Computed values

Compound; Case; Method; Remark; Result
substrate-free ultrathin film of anatase-type TiO2 (parent space group I41/amd, (110) orientation, 12 cation layers); bare; HSE06 on r2SCAN+rVV10 geometries; "this method missed its lab check; the k-mesh can miss a band edge"; ionization energy from the bulk VBM averaged over both surfaces 8.02 eV
a free-standing (001) film of 6 cation layers cut from polar orthorhombic (Pca21) Hf0.5Zr0.5O2; polar axis c, Hf and Zr in alternate planes, 1×2 cell, with 1 × (O²⁻ added on the positive face and O²⁻ taken off on the negative face) per 53 Å² cell; r2SCAN+rVV10; "not checked against measurements; it may have no barrier to the lower form; only metastable; the k-mesh can miss a band edge"; "surface ionization energy at the positive end of the polarization 7.42 eV; IP on the negative side of the polarization 8.06 eV; EA of the positively polarized surface 3.57 eV; EA (negative polar face) 4.20 eV; theoretical VBM–CBM gap (counting any surface states) 3.86 eV"
free-standing (101) slab of polar orthorhombic (Pca21) ZrO2 with 6 cation layers; polar axis c, with 1 × (F⁻ added on the positive face and O replaced by F on the negative face) per 37 Å² cell; one-shot HSE06 on r2SCAN+rVV10 orbitals and geometries; "this method missed its lab check; the k-mesh can miss a band edge"; "bulk-referenced ionization potential of the positively polarized surface 7.69 eV; ionization energy from the bulk VBM at the negative polar surface 8.46 eV"
unsupported (001) nanosheet comprising 6 cationic layers of m-HfO2 (P21/c); with 2 HCl taken up on each face per 26 Å² cell; HSE06 on r2SCAN+rVV10 geometries; "not checked against measurements; sensitive to the arrangement of H; the k-mesh can miss a band edge"; "IP (average of both sides) 8.71 eV; electron affinity averaged over both surfaces 3.95 eV; theoretical VBM–CBM gap (counting any surface states) 4.77 eV"
unsupported (-111) nanosheet comprising 6 cationic layers of m-HfO2 (P21/c); bare, doped with 2 Sm for Hf and 1 O vacancy per 44 Å² cell, dopants in the second cation layer; r2SCAN+rVV10; "not checked against measurements; the k-mesh can miss a band edge; 4f levels left out"; "ionisation potential of the dopant-side surface 6.34 eV; ionisation energy of the far face 6.30 eV; depth of the conduction band minimum below the vacuum level of the face near the dopants 2.61 eV; electron affinity (EA) at the face farther from the dopants 2.58 eV; theoretical VBM–CBM gap (counting any surface states) 3.73 eV"
free-standing (100) slab of polar orthorhombic (Pca21) ZrO2 with 6 cation layers; polar axis c, 1×2 cell, bare, doped with 1 Ge for Zr per 51 Å² cell, dopants in the middle layers; one-shot HSE06 on r2SCAN+rVV10 orbitals and geometries; "not checked against measurements; includes the doped film's leaving its phase; the k-mesh can miss a band edge"; "IP (average of both sides) 8.39 eV; electron affinity averaged over both surfaces 3.24 eV; theoretical VBM–CBM gap (counting any surface states) 5.15 eV"
a free-standing (11-20) film of 11 cation layers cut from wurtzite (P63mc) ZnO; bare; r2SCAN+rVV10; "not checked against measurements; the k-mesh can miss a band edge"; "IP (average of both sides) 6.25 eV; electron affinity averaged over both surfaces 4.84 eV; theoretical VBM–CBM gap (counting any surface states) 1.41 eV"
free-standing wurtzite (P6_3mc) AlN(0001) slab with 3 cation layers; 2×2 cell, with 3 × (F⁻ added on the positive face and H⁺ added on the negative face) per 33 Å² cell; HSE06 on r2SCAN+rVV10 geometries; "not checked against measurements; sensitive to the arrangement of H; the k-mesh can miss a band edge"; "surface ionization energy at the positive end of the polarization 9.62 eV; IP on the negative side of the polarization 4.81 eV; EA of the positively polarized surface 5.61 eV; EA (negative polar face) 0.80 eV; theoretical VBM–CBM gap (counting any surface states) 4.01 eV"
unsupported (-111) nanosheet comprising 6 cationic layers of m-Hf0.5Zr0.5O2 (P21/c); Hf and Zr in alternate planes, bare, doped with 2 Y for Hf and 1 O vacancy per 44 Å² cell, dopants in the second cation layer; one-shot HSE06 on r2SCAN+rVV10 orbitals and geometries; "not checked against measurements; includes a move of the O vacancy to the surface; the k-mesh can miss a band edge"; "ionisation potential of the dopant-side surface 6.79 eV; ionisation energy of the far face 7.57 eV; depth of the conduction band minimum below the vacuum level of the face near the dopants 1.69 eV; electron affinity (EA) at the face farther from the dopants 2.47 eV; theoretical VBM–CBM gap (counting any surface states) 5.09 eV"
unsupported (-111) nanosheet comprising 6 cationic layers of m-ZrO2 (P21/c); bare, doped with 1 La for Zr and 1 interstitial H per 44 Å² cell, dopants in the second cation layer; one-shot HSE06 on r2SCAN+rVV10 orbitals and geometries; "not checked against measurements; the k-mesh can miss a band edge"; "ionisation potential of the dopant-side surface 7.82 eV; ionisation energy of the far face 7.20 eV; depth of the conduction band minimum below the vacuum level of the face near the dopants 3.11 eV; electron affinity (EA) at the face farther from the dopants 2.50 eV; theoretical VBM–CBM gap (counting any surface states) 4.70 eV"
8-cation-layer CeO2(110) slab (fluorite, Fm-3m) in vacuum; with 4 HF taken up on each face per 42 Å² cell; one-shot HSE06 on r2SCAN+rVV10 orbitals and geometries; "not checked against measurements; sensitive to the arrangement of H; the k-mesh can miss a band edge"; IP (average of both sides) 8.21 eV
T-phase (P42/nmc) HfO2 (101) film with 6 layers of metal ions and vacuum on both sides; indexed on a 3.6 × 3.6 × 5.2 Å cell, bare, doped with 1 Mg for Hf and 1 O vacancy per 45 Å² cell, dopants in the outermost cation layer; r2SCAN+rVV10; "not checked against measurements; includes the doped film's leaving its phase; the k-mesh can miss a band edge"; "ionisation potential of the dopant-side surface 6.62 eV; ionisation energy of the far face 4.59 eV; depth of the conduction band minimum below the vacuum level of the face near the dopants 4.19 eV; electron affinity (EA) at the face farther from the dopants 2.16 eV; theoretical VBM–CBM gap (counting any surface states) 2.43 eV"
a free-standing (001) film of 3 cation layers cut from θ (C2/m) Al2O3; indexed on a 11.8 × 2.9 × 5.6 Å cell, bare; one-shot HSE06 on r2SCAN+rVV10 orbitals and geometries; "not checked against measurements; the k-mesh can miss a band edge"; "ionisation energy on the higher-vacuum-level side 7.76 eV; ionisation energy I measured to the lower of the slab's two vacuum levels 7.12 eV; depth of the conduction band minimum below the higher of the two surface vacuum levels 3.82 eV; depth of the conduction band minimum below the lower of the two surface vacuum levels 3.18 eV; theoretical VBM–CBM gap (counting any surface states) 3.94 eV"
a free-standing (101) film of 6 cation layers cut from tetragonal (P42/nmc) HfO2; indexed on a 3.6 × 3.6 × 5.2 Å cell, bare, doped with 1 La for Hf and 1 F for O per 45 Å² cell, dopants in the outermost cation layer; r2SCAN+rVV10; "not checked against measurements; the doped film is only metastable; the k-mesh can miss a band edge"; "ionisation potential of the dopant-side surface 6.66 eV; ionisation energy of the far face 7.16 eV; depth of the conduction band minimum below the vacuum level of the face near the dopants 1.95 eV; electron affinity (EA) at the face farther from the dopants 2.45 eV; theoretical VBM–CBM gap (counting any surface states) 4.71 eV"